Calculated properties

Calculations on indium bismuthide [No. 129] (+2.4% (110) biaxial strain) with LDA yield an average in-plane stress (tensile positive) of 1.394 GPa.

With r2SCAN, we obtain for Sb2InSn [No. 123] (-2% (001) biaxial strain) an average in-plane stress (tensile positive) of -3.407 GPa.

Calculations on MoCo3Si4 [No. 146] (+3% (10-10) biaxial strain) with r2SCAN yield an average in-plane stress (tensile positive) of 9.842 GPa.

Calculations on LaNd2SnO [No. 123] (+1% (001) biaxial strain) with PBEsol yield an average in-plane stress (tensile positive) of 1.488 GPa.

Calculations on HfNi2Al5 [No. 139] (-4.5% (001) biaxial strain) with AM05 (remark: doubtful) yield an average in-plane stress (tensile positive) of -13.63 GPa.

Calculations on Pt7Pd [No. 225] (+2.25% (001) biaxial strain) with r2SCAN (remark: doubtful) yield an average in-plane stress (tensile positive) of 3.730 GPa.

Calculations on Hf3NbO8 [No. 115] (-1.5% (001) biaxial strain) with r2SCAN yield an average in-plane stress (tensile positive) of -9.894 GPa.

Calculations on Sr2CuPd3P4 [P-4m2] (-3% biaxial strain in the (001) plane) with r2SCAN yield an average in-plane stress (tensile positive) of -4.168 GPa.

Calculations on lonsdaleite germanium (+4.5% (11-20) biaxial strain) with MS-PBEl yield an average in-plane stress (tensile positive) of 5.976 GPa.

With EAM (force field), we obtain for TaPt6Pb [No. 38] (+1% biaxial (100) strain at constant perpendicular cell length) (remark: doubtful: it relaxed to a cell whose proportions differ from the given one's by over 8%) an average in-plane stress (tensile positive) of 2.210 GPa.

Calculations on CaSb [No. 194] (+1.5% (0001) biaxial strain) with HSE06 yield an average in-plane stress (tensile positive) of 1.257 GPa.

With HSE06, we obtain for Zn2GaAl [No. 12] (+2.4% (001) biaxial strain) an average in-plane stress (tensile positive) of 2.111 GPa.

With r2SCAN, we obtain for Co2FeAl [Fm-3m] (+2.4% biaxial strain in the (110) plane) an average in-plane stress (tensile positive) of 9.254 GPa.

With r2SCAN, we obtain for Pd5PbAs [No. 123] (-0.8% (001) biaxial strain) an average in-plane stress (tensile positive) of -1.643 GPa.

With r2SCAN, we obtain for Ta2Co2Al [No. 127] (+1.5% (001) biaxial strain) an average in-plane stress (tensile positive) of 3.850 GPa.

Calculations on rutile MgF2 [P42/mnm] (-3% biaxial strain in the (001) plane) with PBEsol+D3 yield an average in-plane stress (tensile positive) of -6.270 GPa.

With r2SCAN, we obtain for CoPd2Zn [No. 99] (-0.75% (001) biaxial strain) an average in-plane stress (tensile positive) of -1.386 GPa.

With PBEsol, we obtain for monoclinic zinc tungstate (+2% biaxial (010) strain at constant perpendicular cell length) an average in-plane stress (tensile positive) of 6.887 GPa.

With PBEsol, we obtain for InSc3N4 [No. 160] (+3.6% (0001) biaxial strain) an average in-plane stress (tensile positive) of 8.547 GPa.

Calculations on CrAl [No. 227] (+3% (110) biaxial strain) with PBEsol yield an average in-plane stress (tensile positive) of 6.720 GPa.

With r2SCAN, we obtain for WFe2Ni [No. 123] (+1.6% biaxial (001) strain at constant perpendicular cell length) an average in-plane stress (tensile positive) of 8.060 GPa.

With r2SCAN, we obtain for bismuth dioxide [No. 15] (+3% biaxial (100) strain at constant perpendicular cell length) an average in-plane stress (tensile positive) of 5.924 GPa.

With PBEsol, we obtain for HgAsSb [No. 156] (+2% (0001) biaxial strain) an average in-plane stress (tensile positive) of 1.203 GPa.

Calculations on CuInBr4 [No. 12] (-1.2% (100) biaxial strain) with LDA yield an average in-plane stress (tensile positive) of -0.936 GPa.

With r2SCAN, we obtain for silica [No. 14] (-2% (001) biaxial strain) (remark: doubtful) an average in-plane stress (tensile positive) of -0.917 GPa.

Calculations on FePt2Zn [No. 123] (+2.4% biaxial (001) strain at constant perpendicular cell length) with PBEsol yield an average in-plane stress (tensile positive) of 10.05 GPa.

With HSE06, we obtain for In3AlGaPAs4 [No. 5] (-1.5% (100) biaxial strain) (remark: doubtful: the result may have an error that comes from the set-up or the analysis) an average in-plane stress (tensile positive) of -1.206 GPa.

With r2SCAN, we obtain for TiTaIrNi5 [No. 25] (-1.5% biaxial (010) strain at constant perpendicular cell length) an average in-plane stress (tensile positive) of -8.965 GPa.

Calculations on AgPtAu6 [No. 139] (+2.25% (110) biaxial strain) with r2SCAN yield an average in-plane stress (tensile positive) of 2.639 GPa.

Calculations on LaRhPdSbAs [No. 129] (-3% (001) biaxial strain) with r2SCAN yield an average in-plane stress (tensile positive) of -5.308 GPa.

Calculations on lanthanum fluoride selenide [No. 194] (+2% (0001) biaxial strain) with r²SCAN+D3(BJ) yield an average in-plane stress (tensile positive) of 3.941 GPa.

Calculations on Ba4Sr3MgGe4 [No. 6] (+2.25% biaxial (001) strain at constant perpendicular cell length) with r2SCAN yield an average in-plane stress (tensile positive) of 1.387 GPa.